An In atom (neighbours O at 2.06, 2.11, 2.20, 2.20, 2.44 and 2.45 Å; nearest metal Zn at 2.98 Å; 2.29 Å from the defect) at an O vacancy (charge +1; the missing O was bonded to 1 In, 1 Ga and 2 Zn; nearest metals Ga at 1.8 Å, Zn at 2.1 Å, In at 2.3 Å, Zn at 2.7 Å and Ga at 3.5 Å) in amorphous InGaZnO4 (cooled at 270 K/ps) was studied in LAK on r2SCAN geometries (remark: not checked against measurements; a learned potential made the glass; it may ionize in a larger cell; the isotropic part lacks core polarization; this form is never the stable one in HSE06), where its ¹¹⁵In Fermi contact hyperfine coupling equals 98.0 MHz, its principal value of A(¹¹⁵In) with the smallest magnitude equals 91.0 MHz, its A_mid(¹¹⁵In) (hyperfine principal value of intermediate magnitude) equals 92.0 MHz and its largest-magnitude principal value of the ¹¹⁵In hyperfine tensor equals 111 MHz.